{"compound": "adsorbate-free β-Si3N4(0001)", "system": "N atom (bonded to 2 C and Ti) of intact adsorbed Ti(NMe2)4, areal coverage of 0.67 per square nanometer", "method": "r²SCAN on r²SCAN+rVV10 geometries", "remark": "the surface is metastable, as it has a lower form; at best metastable, as a reacted form is lower", "ground-state partial charge on N from Bader analysis [e]": -1.22}
{"compound": "2H-aluminum nitride", "system": "Hf-on-Al substitution adjacent to an Al vacancy, charge -2, atom: N with 2 Al at 1.80 Å and 1 Hf at 1.93 Å, 1.9 Å from the defect", "method": "r²SCAN", "ground-state q_Bader(N) [e]": -2.03, "Δq_Bader(N) relative to the pristine bulk [e]": 0.37}